{"formula": "CsCaInBr6", "sg": "P312", "case": "Rb substituting for Cs, 1 in 6", "xc": "r2SCAN+SOC", "ΔE_sub [eV]": 0.18}
{"formula": "Ti2GaC MAX phase", "sg": "P6_3/mmc", "case": "Se_C, 1 in 8", "xc": "r2SCAN+D3(BJ)-ATM", "ΔE_sub [eV]": 2.19}
{"formula": "MgPtIn (110) surface", "sg": "F-43m", "case": "13.4 Å film", "xc": "mBEEF", "calculated band gap [eV]": 0.00}
{"formula": "NbW3S5Te3", "sg": "P3m1", "case": "Sb substituting for Te (site 1 of 3), 1 in 12", "xc": "r2SCAN+rVV10", "density of states N(E) averaged over approximately E_F ± 0.4 eV [states/eV per atom]": 0.371}
{"formula": "SrCo2GeP", "sg": "I4mm", "case": "Zn_Ge, 1 in 5", "xc": "r2SCAN meta-GGA", "density of states N(E) averaged over approximately E_F ± 0.4 eV [states/eV per atom]": 0.516}
{"formula": "Zr2VTe6", "sg": "C2/m", "case": "free-standing 2D crystal, 1 layer", "xc": "DFT-LDA", "remark": "doubtful: it includes the strain energy of another functional's geometry", "heat of formation [eV per atom]": -0.56}
{"formula": "Ag14GaSn", "sg": "Amm2", "case": "V_Ag× (site 1 of 7), 32-atom cell, from the pure elements", "xc": "DFT-LDA", "remark": "doubtful: it includes the strain energy of another functional's geometry", "defect formation energy [eV]": 1.32}
{"formula": "rhombohedral perovskite KNbO3", "xc": "HSE06 hybrid DFT", "electron band mass [m_e]": 0.82}
{"formula": "InAl3BAs5", "sg": "R3m", "xc": "PET-OMAD-S (machine-learned potential)", "lowest zone-center optical phonon frequency (negative if imaginary) [1/cm]": 34.95}
{"formula": "TaWMo2N4", "sg": "C2", "case": "V_Mo× (site 1 of 2), 24-atom cell, from the pure elements", "xc": "SOGGA", "remark": "doubtful: it includes the strain energy of another functional's geometry", "defect formation energy [eV]": -0.65}
{"formula": "Sc3Pd2Al3Si", "sg": "P31m", "case": "Ag substituting for Pd, 1 in 12", "xc": "r2SCAN meta-GGA", "cell parameter a [Å]": 7.109, "unit-cell parameter c [Å]": 3.617, "average bond length at the dopant site (9 nearest neighbors) [Å]": 2.832, "ΔV_atom/V_atom [%]": 0.368}
{"formula": "CdZn2Te3", "sg": "P3m1", "case": "I_Te (site 1 of 6), 1 in 18", "xc": "r2SCAN+D4", "calculated largest eigenvalue gap in the neighborhood of the Fermi level [eV]": 1.124, "calculated electronic gap between occupied and empty levels [eV]": 0.000}
{"formula": "K2LiScCl6", "sg": "I4/m", "case": "Tl_K, 1 in 10", "xc": "PET-OMat-S+D3(BJ) (machine-learned potential)", "ΔE_sub [eV]": 2.01}
{"formula": "Nb4ZnAlC2", "sg": "P-6m2", "case": "Zr_Nb (site 1 of 2), 1 in 16", "xc": "r2SCAN meta-GGA", "density of states N(E) averaged over approximately E_F ± 0.4 eV [states/eV per atom]": 0.411}
{"formula": "LaScAl2", "sg": "Fm-3m", "case": "Ti_Sc, 1 in 8", "xc": "HSE06 hybrid DFT", "remark": "doubtful: a missing or small moment may come from starting with too little spin, or none", "density of states N(E) averaged over approximately E_F ± 0.4 eV [states/eV per atom]": 0.432}
{"formula": "Cd2SnSeS3", "sg": "P1", "xc": "HSE06 hybrid DFT", "calculated band gap [eV]": 2.18}